a polar Pca2_1 ZrO2(001) slab between the Ti faces of two TiN(111) electrodes shorted together (8 cation planes thick, rock-salt TiN strained to fit the film, abrupt single-domain model, polarization counted from cubic fluorite, polarized from bottom to top, with one O moved from the film's outermost layer into the electrode at the bottom interface, one per 80 Å², neutral cell) was studied in r²SCAN+rVV10 (remark: this method missed its lab check; an electrode reconstructed; the defect may be spread over several sites), where its energy to move that O into the electrode equals 0.51 eV. a shorted metal-ferroelectric-metal structure of Pca2_1 ZrO2(001) with W(110) as top and bottom electrodes (8 cation planes thick, bcc W strained to fit the film, abrupt single-domain model, polarization counted from cubic fluorite, polarized from bottom to top, with one O moved from the film's outermost layer into the electrode at the bottom interface, one per 80 Å², neutral cell) was studied in r²SCAN+rVV10 (remark: this method missed its lab check), where its energy to move that O into the electrode equals 2.75 eV.